Calculations on the rubidium uranium plutonium oxide RbUPuO₆ (C2/m, monoclinic) with r²SCAN yield a sizes of spin moments (with spin-orbit coupling, Pu) of 2.54 μB and a net spin moment (with spin-orbit coupling) of 2.84 μB per formula unit. With r²SCAN, we obtain for the cesium gold fluoride Cs₃AuF₆ (P4/mnc, tetragonal) an electron mass (in the ab plane) of 1.3 m_e and an electron mass (along c) of 12 m_e. Calculations on the lanthanum cobalt germanide LaCo₂Ge₂ (P4/nmm, tetragonal) with r²SCAN yield a log moment slope with log volume of 1.77 and a hydrostatic bulk modulus of 110 GPa. Calculations on KSrBe2(BO3)2F (P63/m) with r²SCAN yield a mean electron effective mass of 0.55 m_e. With r²SCAN, we obtain for intermetallic LaPt₄Ga₂Al (R3̄m, rhombohedral) a states at the Fermi level per eV per atom of its element (La 5d) of 0.34, a states at the Fermi level per eV per atom of its element (La 4f) of 0.055, a states at the Fermi level per eV per atom of its element (Pt 5d) of 0.13, a states at the Fermi level per eV per atom of its element (Ga 4s) of 0.035, a states at the Fermi level per eV per atom of its element (Ga 4p) of 0.25 and a states at the Fermi level per eV per atom of its element (Al 3p) of 0.17. Calculations on C₆H₈O₅ (P2/c, monoclinic) with r2SCAN+rVV10 yield a hole mass (along b) of 2.4 m_e. Calculations on Sr₄Te₂SeS (P2/m, monoclinic) with r2SCAN+rVV10 shifted to the HSE06 gap yield a calculated onset above band gap of 0.66 eV, an onset of direct absorption at 10 per μm of 3.44 eV, a direct absorption at 589 nm of 0.00 per μm and an efficiency of an ideal solar cell 0.5 μm thick by direct absorption of 2.8 %. Calculations on NaBi₃O₂(AsO₄)₂ (P1, triclinic) with r2SCAN shifted to the HSE06 gap+SOC yield a refractive index at 589 nm (at 57° from b) of 2.08, a refractive index at 589 nm (along c) of 2.13 and a refractive index at 589 nm (at 32° from a) of 2.18. With r2SCAN+U, we obtain for Ni2Fe3Ti(PO4)6 (R3) a field gradient Vzz (Ti) of 0.29 ×10²¹ V/m², a field gradient's asymmetry (Ti) of 0.00, a quadrupole coupling size (Ti) of 1.72 MHz and a highest NQR line (Ti) of 0.369 MHz. Calculations on intermetallic SrLaIn₂ (P2₁/m, monoclinic) with r²SCAN yield an electrons per atom (filled shells, La 5d) of 2.0, a band centre from the Fermi level (filled shells, La 5d) of -1.42 eV, an electrons per atom (filled shells, La 4f) of 0.1, a band centre from the Fermi level (filled shells, La 4f) of -0.82 eV, an electrons per atom (filled shells, In 5s) of 1.3 and a band centre from the Fermi level (filled shells, In 5s) of -5.19 eV. With r2SCAN+U, we obtain for O3-sodium ferrite an electrons per atom (filled shells, Fe 3d) of 5.7, a band centre from the valence band top (filled shells, Fe 3d) of -5.80 eV, an electrons per atom (filled shells, O 2p) of 5.2 and a band centre from the valence band top (filled shells, O 2p) of -2.61 eV. Calculations on intermetallic Zr₃IrAu₂Al₃ (P6̄2m, hexagonal) with r²SCAN yield an electrons per atom (filled shells, Al 3p) of 2.5 and a band centre from the Fermi level (filled shells, Al 3p) of -3.21 eV.